First-principles data

We ran DFT-PBEsol on GeSi₁₃ in Cm ((001) plane strained biaxially by -1.5%) (remark: doubtful: the gap is so narrow that the bands may be inverted) and found that its average electron effective mass is 0.26 m₀.
We ran DFT (LDA) on ordered Mg₀.₂₅Zn₀.₇₅S in Pmm2 and found that its average electron effective mass is 0.18 m₀.
We ran PW91 on ordered Al₀.₅Ga₀.₅BN₂ in Amm2 (uniaxial strain ε = -1% along [001]) (remark: doubtful) and found that its average electron effective mass is 0.65 m₀.
We ran DFT-r2SCAN on Zr2TiGeO8 in Cm (+3% biaxial strain in the (100) plane) and found that its average electron effective mass is 1.39 m₀.
When NbAlO₄ in P2₁/c is calculated with PW91 (remark: doubtful), the average electron effective mass is 1.17 m₀.
When SnSiO4 in P2 (+1.2% biaxial strain in the (100) plane) is calculated with DFT-PBEsol, the average electron effective mass is 0.47 m₀.
When PtSnS₄ in P2/m is calculated with rev-vdW-DF2, the average electron effective mass is 0.46 m₀.
When Cs3ZnBr5 in I4/mcm is calculated with DFT-PBEsol, the average electron effective mass is 0.37 m₀.
We ran DFT-PBEsol on a freestanding sheet of ordered InTe₀.₅Se₀.₃₇₅S₀.₁₂₅ (biaxial in-plane strain ε = +0.75%) and found that its average electron effective mass is 0.18 m₀.
We ran DFT-PBEsol on YAl2BO6 in R32 and found that its average electron effective mass is 0.46 m₀.
When Ga2B2N3As in Pmm2 (at 2 GPa) is calculated with DFT (LDA), the average electron effective mass is 0.17 m₀.
We ran DFT-PBE on SnLi₈O₆ in R3̄ (at 9 gigapascals) and found that its average electron effective mass is 0.68 m₀.